Simulation summary

CrMnB8 (C2/m) | MACE-MPA-0 (machine-learned potential) | arithmetic mean of the Voigt and Reuss shear moduli 207.4 GPa | Hill-averaged Young's modulus 504.8 GPa | ν_VRH 0.217 | polycrystalline longitudinal elastic wave velocity vl 11.53 km s⁻¹ | transverse elastic wave velocity in the polycrystal 6.931 km s⁻¹ | Debye temperature from elastic wave velocities 1169 K
monoclinic Si₄TaTi(010) surface (#11), thickness t = 7.2 Å | rSCAN | E_vac − EF 4.48 eV